Simulation summary

Within RPBE ΔSCF on r2SCAN+rVV10 geometries, a Zn atom (bonded to 3 Ru of the surface) of the adsorbed product of the step ZnEt* → Zn* + Et* (earlier: ZnEt2 dissociates at its bond to Et) on clean (0001) surface of ruthenium (areal coverage of 0.99 per square nanometer) (remark: its lab check passed, but had no case like this; its calibration, in a metal, may not carry over; the product may have lower forms) is found to have a binding energy of the Zn 2p3/2 photoemission line (zero at the Fermi level, calibrated using one measured line) of 1021.23 eV.
Within PBEsol ΔSCF on r2SCAN+rVV10 geometries, a surface Zn atom (bonded to 4 O; 1.2 Å below the adsorbate-free surface's top heavy atom; one of 3 alike) beside the adsorbed product of the step O-H* + GaEt3 → O-GaEt2* + C2H6 on hydroxylated wurtzite ZnO(0001), with 5.6 bridging OH per nm² (coverage 0.92 per nm²) (remark: its lab check passed, but had no case like this; the slab has an unscreened polarization field; the slab's own field lowers the top's lines by roughly 0.2 eV against the substrate's; its calibration, in a metal, may not carry over; the product may have lower forms) is found to have a binding energy E_b of the zinc 2p3/2 level with respect to the vacuum level of the surface without adsorbates (calibrated to one measured line) of 1024.57 eV.
Within r2SCAN ΔSCF on r2SCAN+rVV10 geometries, a surface Zn atom (bonded to 3 O, and to O of the adsorbate; 1.6 Å below the adsorbate-free surface's top heavy atom) beside intact adsorbed MeOH on bare a-InGaZnO4 surface (areal coverage of 0.86 per square nanometer) (remark: its lab check passed, but had no case like this; one small patch, and a learned potential made the glass; its calibration, in a metal, may not carry over) is found to have a binding energy E_b of the zinc 2p3/2 level with respect to the vacuum level of the surface without adsorbates (calibrated to one measured line) of 1027.49 eV.
A Zn atom (in CH3Zn; bonded to C, and to 2 Ru of the surface) of reacted ZnMe2 (split into CH3Zn (on Ru) and CH3 (on Al and Ru)) on clean RuAl(110) slab (areal coverage of 1.00 per square nanometer) was studied in r2SCAN ΔSCF on r2SCAN+rVV10 geometries (remark: its lab check passed, but had no case like this; its calibration, in a metal, may not carry over; other products may be lower), where its binding energy of the Zn 2p3/2 photoemission line (zero at the Fermi level, calibrated using one measured line) equals 1020.84 eV.